Simulation summary

* hexagonal Ti4GeC2P (space group P-6m2): DFT-r2SCAN (remark: doubtful: the average over energy may be far from the value at the Fermi level itself, and can even change the other way) density of states within about 0.2 eV of the Fermi energy 0.376 states/eV per atom
* orthorhombic La2Co8AlGa (space group Immm): DFT-r2SCAN formation energy per atom -0.14 eV per atom